{"formula": "Y2NiZn", "sg": "Fm-3m", "case": "(110) surface, 9.7 Å film", "xc": "PBEsol", "surface energy [J/m²]": 1.1}
{"formula": "(110)-oriented monoclinic Zn2Pd8Sb surface", "sg": "No. 12", "case": "11.6 Å film", "xc": "HSE06", "calculated band gap [eV]": 0.0}
{"formula": "(010)-oriented monoclinic BeMgSe2 surface", "sg": "No. 8", "case": "7.7 Å film", "xc": "r2SCAN", "calculated band gap [eV]": 3.6}
{"formula": "In3Ga4AsSb6", "sg": "Cm", "xc": "HSE06", "calculated gap between filled and empty levels [eV]": 0.024}
{"formula": "orthorhombic ZrF4 (zirconium tetrafluoride)", "sg": "No. 68", "case": "isolated sheet, 2 layers", "xc": "EV93", "electron affinity [eV]": 3.5}
{"formula": "(100)-oriented tetragonal Ag2SrSbAs surface", "sg": "No. 129", "case": "9.2 Å film", "xc": "MS1", "density of states within about 0.2 eV of the Fermi level [states/eV per atom]": 0.512}
{"formula": "monoclinic SnZrS3Se", "sg": "No. 12", "case": "Pb_{Sn} (next to 4 S and 2 Se), 1 in 4", "xc": "PBEsol", "substitution energy [eV]": 1.0}
{"formula": "Tl2Pb2Se3", "sg": "C2/m", "case": "(110) surface, 4.1 Å film", "xc": "GAM", "calculated band gap [eV]": 1.2}
{"formula": "(10-10)-oriented rhombohedral GaNiF6 surface", "sg": "No. 148", "case": "7.1 Å film", "xc": "LDA", "net moment [μB per atom]": 0.2}
{"formula": "tetragonal SnS2", "sg": "I4_1/amd, #141", "case": "Re atom occupying a Sn lattice site, sublattice concentration 1/8", "xc": "PET-OMat-S+D3(BJ) (machine-learned potential)", "substitution energy [eV]": 1.0}
{"formula": "GaAl3In4S6Se2", "case": "isolated sheet", "xc": "r2SCAN", "energy of mixing from In2Ga2S3Se and In2Al2S3Se as such sheets [meV/atom]": 5.445}
{"formula": "orthorhombic IrF4 (iridium tetrafluoride)", "sg": "No. 43", "case": "(100) slab, 14.0 Å film", "xc": "HISS", "largest spin moment on one atom [μB]": 1.704}